formula & system & functional & remark & longitudinal sound speed along c at open circuit [km/s] \\
\hline
wurtzite AlN with Ca on 16.7% of the cation sites and Zr on 16.7% of the cation sites & (0001) film at +3% biaxial strain, one quasi-random Al32Ca8Zr8N48 cell & DFT-PBEsol & not checked against measurements & 7.56 \\
Ga-doped wurtzite Al$_{0.75}$Sc$_{0.25}$N with Ga on 50% of cation sites & stress-free, one quasi-random Ga24Sc12Al12N48 cell & DFT (LDA) & - & 7.77 \\
B-doped wurtzite AlN with B on 4.17% of cation sites & (0001) film at +2% biaxial strain, one quasi-random Al46B2N48 cell & DFT-PBEsol & not checked against measurements & 10.45 \\
wurtzite AlN with Sc on 41.7% of the cation sites & stress-free, one quasi-random Al28Sc20N48 cell & DFT-HSE06 & - & 8.31 \\
wz-ZnO with Al and compensating vacancies on 8.33% and 4.17% of the cation lattice sites, respectively & stress-free, one quasi-random Zn42Al4O48 cell & DFT-PBEsol & not checked against measurements & 6.24 \\
wurtzite AlN with 25% Sr and 25% Hf on the cation sublattice & stress-free, one quasi-random Al24Sr12Hf12N48 cell & r²SCAN+rVV10 & - & 5.59 \\
wurtzite GaN with Lu on 8.33% of the cation sites & (0001) film at +1% biaxial strain, one quasi-random Ga44Lu4N48 cell & DFT (LDA) & not checked against measurements & 7.16 \\
wurtzite AlN with 16.7% Ca and 16.7% Si on the cation sublattice & stress-free, one quasi-random Al32Ca8Si8N48 cell & r²SCAN+rVV10 & - & 9.75 \\
B4 GaN with 2.08% As occupancy of the anion site & stress-free, Ga48N47As cell & DFT-r2SCAN & not checked against measurements & 8.03 \\
Lu-doped wurtzite Al$_{0.75}$Sc$_{0.25}$N with Lu on 8.33% of cation sites & stress-free, one quasi-random Al32Sc12Lu4N48 cell & DFT-r2SCAN & - & 8.13 \\
wurtzite Al$_{0.67}$Sc$_{0.33}$N with 6.25% Mg on the cation sublattice compensated by V_N on 2.08% of N sites & stress-free, one quasi-random Al29Sc16Mg3N47 cell & r²SCAN+rVV10 & - & 8.53 \\
wurtzite GaN with Mg on 8.33% of the cation sites and Ge on 8.33% of the cation sites & stress-free, one quasi-random Ga40Mg4Ge4N48 cell & r²SCAN+rVV10 & not checked against measurements & 8.08 \\
layer-ordered wurtzite GaN with Sc on 50% of cation sites, filling one basal plane after the next adjacent one & stress-free, Ga24Sc24N48 cell & DFT (LDA) & not checked against measurements & 7.34 \\
B4 Al$_{0.75}$Sc$_{0.25}$N with 4.17% P occupancy of the anion site & stress-free, one quasi-random Al36Sc12P2N46 cell & DFT (LDA) & - & 9.24 \\
Mg-doped wurtzite ZnO with Mg on 33.3% of cation sites & (0001) film at -3% biaxial strain, one quasi-random Zn32Mg16O48 cell & r²SCAN+rVV10 & not checked against measurements & 7.56 \\
wurtzite GaN with Mg on 25% of the cation sites and Nb on 12.5% of the cation sites & stress-free, one quasi-random Ga30Mg12Nb6N48 cell & DFT (LDA) & not checked against measurements & 7.16 \\
wurtzite AlN with 8.33% Ca and 8.33% Hf on the cation sublattice & (0001) film at -1% biaxial strain, one quasi-random Al40Ca4Hf4N48 cell & r²SCAN+rVV10 & not checked against measurements & 9.07 \\
wurtzite Al$_{0.75}$Sc$_{0.25}$N with 2.08% Ca and 2.08% Si on the cation sublattice & stress-free, one quasi-random Al34Sc12SiCaN48 cell & r²SCAN+rVV10 & - & 9.37 \\
wurtzite GaN with 12.5% Mg and 12.5% Hf on the cation sublattice & stress-free, one quasi-random Ga36Mg6Hf6N48 cell & DFT-PBEsol & not checked against measurements & 6.63 \\
wurtzite AlN with 8.33% Mg and 4.17% V on the cation sublattice & stress-free, one quasi-random Al42Mg4V2N48 cell & DFT-r2SCAN & - & 10.54 \\
Nd-doped wurtzite GaN with Nd on 4.17% of cation sites & stress-free, one quasi-random Ga46Nd2N48 cell & DFT-r2SCAN & not checked against measurements & 7.75 \\
wurtzite GaN with 16.7% Ca and 16.7% Hf on the cation sublattice & (0001) film at 0% biaxial strain, one quasi-random Ga32Ca8Hf8N48 cell & r²SCAN+rVV10 & not checked against measurements & 6.17 \\
wurtzite AlN with Mg on 12.5% of the cation sites and compensating vacancies on 4.17% of the N sites & stress-free, one quasi-random Al42Mg6N46 cell & DFT-PBEsol & - & 9.98 \\
wurtzite AlN with 33.3% Ca and 16.7% Ta on the cation sublattice & stress-free, one quasi-random Al24Ca16Ta8N48 cell & DFT-PBEsol & - & 5.90 \\
wurtzite ZnO with 4.17% Li and 4.17% Ga on the cation sublattice & stress-free, one quasi-random Zn44Li2Ga2O48 cell & DFT-HSE06 & not checked against measurements & 6.38 \\
wurtzite Al$_{0.67}$Sc$_{0.33}$N with 4.17% Ca and 4.17% Si on the cation sublattice & stress-free, one quasi-random Al28Sc16Si2Ca2N48 cell & DFT-r2SCAN & - & 8.72 \\
Sc-doped wurtzite AlN with Sc on 8.33% of cation sites & (0001) film at -3% biaxial strain, one quasi-random Al44Sc4N48 cell & DFT-PBEsol & not checked against measurements & 10.86 \\
wurtzite AlN with 8.33% Li and 16.7% Ti on the cation sublattice & stress-free, one quasi-random Al36Ti8Li4N48 cell & r²SCAN+rVV10 & - & 9.45 \\
wurtzite GaN with 12.5% Be and 12.5% Hf on the cation sublattice & stress-free, one quasi-random Ga36Be6Hf6N48 cell & DFT-r2SCAN & not checked against measurements & 6.92 \\
wurtzite Zn$_{0.67}$Mg$_{0.33}$O with 4.17% of the anions replaced by S & unstressed, disorder represented by a single Zn$_{32}$Mg$_{16}$O$_{46}$S$_{2}$ quasirandom cell & DFT-PBEsol & not checked against measurements & 6.63 \\
wurtzite AlN with 16.7% B and 16.7% Gd on the cation sublattice & stress-free, one quasi-random Al32B8Gd8N48 cell & DFT-PBEsol & - & 8.14 \\
wurtzite AlN with 16.7% Ca and 16.7% Si on the cation sublattice & (0001) film at +3% biaxial strain, one quasi-random Al32Ca8Si8N48 cell & DFT (LDA) & not checked against measurements & 9.26 \\